Computed values

crystal  case  theory  remark  quadrupole coupling C_Q of ¹⁷O [MHz]  field-gradient asymmetry η
a-InGaZnO4 at a low density of 5.24 g/cm³  O atom (bonded to 1 In, 1 Ga and 1 Zn; 3.87 Å from the defect) at interstitial H (charge +1; as a hydroxyl; nearest metals Ga at 2.3 Å, Zn at 2.5 Å, In at 2.6 Å, Ga at 2.8 Å and Zn at 3.4 Å)  r2SCAN  such values missed their lab check; a learned potential made the glass; includes a lasting rearrangement of the glass  5.05  0.42